Simulation summary

Formula & Space group & Functional & Onset of direct absorption at 1 per μm [eV] & Theoretical onset above band gap [eV] & Onset of direct absorption at 10 per μm [eV] & Direct absorption at 589 nm [per μm] & Efficiency of an ideal solar cell 0.5 μm thick by direct absorption [%] \\
\hline
NaAl11O17 & R3m & r2SCAN shifted to the HSE06 gap & 7.08 & 0.71 & 7.58 & 0.00 & 0.0 \\